First-principles data

DFT-HSE06 gives SnSO4 (space group Cmcm) a calculated least direct gap of 4.33 eV. DFT-r2SCAN predicts that EuB2O4 (space group Pbcn) has a shear modulus of 38 GPa and a Young's modulus of 98 GPa. r²SCAN, against HSE06's band edges gives Sn on Sb's site in Sb2SiO5 (space group Cmc21) a defect's donor level, below the conduction-band bottom of 2.51 eV, a defect's acceptor level, above the valence-band top of 1.76 eV and a defect's deepest level, from the nearer band edge of 1.76 eV. DFT-r2SCAN predicts that the (001) surface of CuZr8N8S5 (space group P2/m) (slab: large) has an adsorption energy of H by r2SCAN of -0.39 eV, an adsorption energy of OH by r2SCAN of 0.65 eV and an adsorption energy of H less that of OH by r2SCAN of -1.04 eV.